CoSb2-type iridium dinitride, (010) plane strained biaxially by -2.4%
functional: DFT-r2SCAN
energy relative to the unstrained cell: 32.96 meV/atom
mean in-plane stress, positive in tension: -25.30 GPa

copper(I) tetracyanoborate in P$\bar{4}$3m, (111) plane strained biaxially by -2.4%
functional: N12
energy relative to the unstrained cell: 3.388 meV/atom
mean in-plane stress, positive in tension: -1.363 GPa

wurtzite beryllium monoxide, under +4.5% shear between [1$\bar{1}$00] and [11$\bar{2}$0]
functional: r2SCAN+D3(BJ)-ATM
energy relative to the unstrained cell: 7.290 meV/atom
shear stress: 7.624 GPa

CaMg$_2$P$_2$ in P$\bar{3}$m1, uniaxial strain ∥ [0001]: -3.6%, transverse dimensions constant
functional: PET-OMat-S (machine-learned potential)
energy relative to the unstrained cell: 8.607 meV/atom
uniaxial stress, positive in tension: -3.536 GPa